Computed values

Within r2SCAN meta-GGA, a Ga atom (neighbours O at 1.85, 1.89, 1.93 and 1.97 Å; nearest metal Ga at 2.87 Å; 2.0 Å from the defect) at an O vacancy (charge +1; the missing O was bonded to 3 Ga; nearest metals Ga at 1.7 Å, Ga at 2.0 Å, Ga at 2.3 Å, Ga at 3.1 Å and Ga at 3.6 Å) in Ga2O3 in the amorphous phase (remark: a learned potential made the glass; this form is never the stable one in HSE06) is found to have a s-channel spin population in the atom's projector augmented-wave sphere of 0.014 electrons, a p-projected spin density integrated over the atomic PAW sphere of 0.016 electrons and a d spin density integrated over the atom's PAW sphere of 0.010 electrons. Within RPBE-D3//r²SCAN+rVV10, AlEt3 adsorbed on hydroxylated hexagonal La2O3(0001), with 10.0 OH per nm² (associative (non-dissociative) adsorption at 0.83 nm⁻²) (remark: not checked against measurements; one of several forms of this termination; counts from the monomer, though the vapour can be largely dimers; the surface is metastable, as it has a lower form) is found to have an Ead (negative values indicate attraction to the surface) of -2.26 eV. nitrogen incorporated in place of oxygen in an amorphous In-Zn-O network (In-to-Zn ratio of 1 to 5) (at the oxygen site with four zinc nearest neighbours at 1.96, 1.99, 2.01 and 2.09 Å prior to defect formation) was studied in DD-PBE0 (remark: a learned potential made the glass; not checked against measurements, and a related check on crystals missed; one site in one model), where its energy change on filling the oxygen vacancy from ½N2 (charge 0 before and -1 after, Fermi level at the conduction band edge, negative if favourable) equals 0.20 eV and its energy change on filling the oxygen vacancy from ½N2 (charge +2 before and -1 after, Fermi level at the conduction band edge, negative if favourable) equals 0.16 eV. Silver diffusion via vacancies in trigonal Ta2C in P-3m1, No. 164 (substitutional on the Ta site, paired with V_Ta) was studied in PBEsol on r²SCAN geometries (remark: not checked against measurements; activation energies built on it missed their lab check), where its activation energy for migration within the (001) plane equals 3.03 eV, its upper bound on the migration barrier for three-dimensional diffusion equals 4.61 eV and its highest transition-state energy among the impurity hops, referenced to the ground-state impurity–vacancy complex equals 2.24 eV. Within ωB97M-V//ωB97X-D3(BJ), the gas-phase dissociation AlH(NEtMe)⁺ → Al(NEtMe) + H⁺ (remark: not checked against measurements) is found to have an energy of dissociation at 0 K of 8.99 eV. Within DFT-LDA, wz-GaN alloyed with As at an anion fraction of 8.33% (fully relaxed Ga48N44As4 supercell) (remark: not checked against measurements) is found to have a longitudinal bulk acoustic wave velocity along the c axis, open circuit of 7.75 km s⁻¹. Mg and Ti co-doped wurtzite AlN (16.7% and 16.7% of cation sites, respectively) ((0001) film, εxx = εyy = -3%, single SQS cell (Al32Mg8Ti8N48)) was studied in DFT-LDA (remark: not checked against measurements), where its unit-cell edge length a equals 3.073 Å and its cell parameter c equals 5.096 Å. Within RPBE//r²SCAN+rVV10, the reaction HCOOH → CHO2* + H* (by C-H scission) on bare W(110) (1.13 nm² cell) (remark: not checked against measurements) is found to have a reaction energy with the products still adsorbed, referenced to the separated reactants of -1.23 eV.